Simulation summary

The (11-20) surface of BeZrB in P-6m2 (6.8 Å film) was studied in DFT-r2SCAN, where its nearest-neighbor distance averaged over all atoms equals 2.075 angstrom, its distance between the top and bottom atomic planes of the slab equals 5.081 angstrom and its separation of the closest pair of atoms equals 1.859 angstrom. The (100) surface of Ga3PSb2 in I-4m2 (6.3 Å film) was studied in DFT-PBE, where its nearest-neighbor distance averaged over all atoms equals 2.537 angstrom, its distance between the top and bottom atomic planes of the slab equals 4.931 angstrom and its separation of the closest pair of atoms equals 2.379 angstrom. Within DFT-PBEsol, the (001) surface of Hf2Au in I4/mmm (5.8 Å film) is found to have a nearest-neighbor distance averaged over all atoms of 2.889 angstrom, a distance between the top and bottom atomic planes of the slab of 3.576 angstrom and a separation of the closest pair of atoms of 2.889 angstrom. The (112̄0) surface of zirconium titanium nitride (ZrTiN₂) in P6̄m2 (9.1-Å-thick slab) was studied in DFT-PBEsol, where its nearest-neighbor distance averaged over all atoms equals 2.082 angstrom, its distance between the top and bottom atomic planes of the slab equals 7.730 angstrom and its separation of the closest pair of atoms equals 1.964 angstrom. The (110) surface of Ti₂GaAl intermetallic in Pmmm (6.9-Å-thick slab) was studied in DFT-PBE, where its nearest-neighbor distance averaged over all atoms equals 2.763 angstrom, its distance between the top and bottom atomic planes of the slab equals 4.832 angstrom and its separation of the closest pair of atoms equals 2.732 angstrom. The (112̄0) surface of indium aluminum nitride (InAlN₂) in P3m1 (8.3-Å-thick slab) was studied in DFT-PBEsol, where its nearest-neighbor distance averaged over all atoms equals 1.919 angstrom, its distance between the top and bottom atomic planes of the slab equals 7.005 angstrom and its separation of the closest pair of atoms equals 1.811 angstrom. Within DFT-PBEsol, the (010) surface of tantalum niobium phosphide (TaNb₂P₃) in Cc (21.1-Å-thick slab) is found to have a nearest-neighbor distance averaged over all atoms of 2.487 angstrom, a distance between the top and bottom atomic planes of the slab of 20.14 angstrom and a separation of the closest pair of atoms of 2.359 angstrom. Within DFT-PBEsol, the (112̄0) surface of lithium indium sulfide (LiInS₂) in R3m (3.8-Å-thick slab) is found to have a nearest-neighbor distance averaged over all atoms of 2.442 angstrom, a distance between the top and bottom atomic planes of the slab of 2.413 angstrom and a separation of the closest pair of atoms of 2.429 angstrom. Within DFT-PBEsol, the (001) surface of rock salt ScN in Fm3̄m (11.2-Å-thick slab) is found to have a nearest-neighbor distance averaged over all atoms of 2.184 angstrom, a distance between the top and bottom atomic planes of the slab of 8.831 angstrom and a separation of the closest pair of atoms of 2.163 angstrom. Within DFT-PBEsol, the (100) surface of Na₃LiAgCl₃Br₂ in Imm2 (4.0-Å-thick slab) is found to have a nearest-neighbor distance averaged over all atoms of 2.537 angstrom, a distance between the top and bottom atomic planes of the slab of 7.338 angstrom and a separation of the closest pair of atoms of 2.358 angstrom. Within DFT-PBEsol, the (11-20) surface of PtCoO2 in R-3m (5.6 Å film) is found to have a nearest-neighbor distance averaged over all atoms of 1.874 angstrom, a distance between the top and bottom atomic planes of the slab of 4.185 angstrom and a separation of the closest pair of atoms of 1.836 angstrom. The (100) surface of Si₃C₂Ge in Imm2 (6.4-Å-thick slab) was studied in DFT-PBEsol, where its nearest-neighbor distance averaged over all atoms equals 1.921 angstrom, its distance between the top and bottom atomic planes of the slab equals 6.016 angstrom and its separation of the closest pair of atoms equals 1.801 angstrom. Within DFT-PBEsol, the (112̄0) surface of RuCo₃Ni₂ intermetallic in P3m1 (6.3-Å-thick slab) is found to have a nearest-neighbor distance averaged over all atoms of 2.377 angstrom, a distance between the top and bottom atomic planes of the slab of 5.130 angstrom and a separation of the closest pair of atoms of 2.334 angstrom. The (110) surface of cadmium oxide (CdO) in Fm3̄m (5.1-Å-thick slab) was studied in DFT-PBE, where its nearest-neighbor distance averaged over all atoms equals 2.322 angstrom, its distance between the top and bottom atomic planes of the slab equals 3.232 angstrom and its separation of the closest pair of atoms equals 2.310 angstrom. Within DFT-PBE, the (111) surface of CaSr₃ intermetallic in Pm3̄m (6.8-Å-thick slab) is found to have a nearest-neighbor distance averaged over all atoms of 3.961 angstrom, a distance between the top and bottom atomic planes of the slab of 3.314 angstrom and a separation of the closest pair of atoms of 3.961 angstrom. The (100) surface of BiPO4 in Cmcm (10.5 Å film) was studied in DFT-r2SCAN, where its nearest-neighbor distance averaged over all atoms equals 1.673 angstrom, its distance between the top and bottom atomic planes of the slab equals 9.319 angstrom and its separation of the closest pair of atoms equals 1.518 angstrom.